First-principles data

compound & symmetry & case & functional & remark & result \\
\hline
monoclinic SnSe$_3$(100) surface & P2$_1$/m, monoclinic & 11.1 Å thick & HSEsol & - & computed smallest direct gap 0.636 eV \\
In3AlAs4 & P3m1 & neutral As-on-Al antisite, 32-atom cell, from the pure elements & optB86b-vdW & doubtful: it includes the strain energy of another functional's geometry & formation energy 1.82 eV \\
rhombohedral Pd$_2$AuSn$_4$ & R$\bar{3}$m, rhombohedral & neutral Sn monovacancy ($\mathrm{V_{Sn}}$) (6-fold site), periodic cell with 28 atoms & DFT (PBEsol) & - & density of states within about 0.4 eV of the Fermi level 0.378 states/eV per atom \\
rhombohedral Nb$_3$WS$_8$ & R$\bar{3}$m, rhombohedral & - & r²SCAN+D3(BJ) & - & computed band gap 0.00 eV \\